When As at an interstitial site in cristobalite-like GeSe₂ (I-42d, no. 122) is calculated with DD-RSH-CAM (remark: this charge state isn't settled), the distance from the As atom to its nearest neighbour, Se (charge +3) is 2.63 Å, the distance from the As atom to its nearest neighbour, Se (charge +2) is 2.60 Å and the distance from the As atom to its nearest neighbour, Se (charge +1) is 2.38 Å.